Within PET-OMat-S (machine-learned potential), rutile germanium dioxide (+2% (001) biaxial strain) is found to have an energy relative to the unstrained cell of 6.692 meV/atom and a mean in-plane stress, positive in tension of 5.157 GPa.

MgInAlO₄ (R3m) (under uniaxial strain of -1.2% in the [0001] direction) was studied in SevenNet-l3i5 (machine-learned potential), where its energy relative to the unstrained cell equals 0.977 meV/atom and its uniaxial stress, positive in tension equals -2.241 GPa.

K₄SbNbO₆ (P3) was studied in PBE, where its mean electron effective mass equals 1.70 electron masses.

double perovskite BYNO (uniaxial [111] strain of -4.5%, laterally clamped) was studied in PBEsol, where its mean distance to the nearest neighbour equals 2.163 Å, its shortest distance from O to its first shell of neighbours equals 1.966 Å and its longest distance from O to its first shell of neighbours equals 2.177 Å.